Computed values

Task: estimate the scalar-relativistic Hartree-Fock result for an isolated pair of neutral Na and Xe atoms (lowest electronic state found, spin-unrestricted) (remark: the basis may hold a barely bound electron too tightly; unlike r2SCAN's).
Answer: net number of unpaired electrons at 0.35 Å 3

Q: What does scalar-relativistic r2SCAN give for the H–K pair (neutral atoms, isolated) (spin treatment: unrestricted, state: lowest found) (remark: spin-contaminated, so the true ground state's may differ)?
A: The net number of unpaired electrons at 0.6 Å is 0.00 and the net number of unpaired electrons at 0.9 Å is 0.00.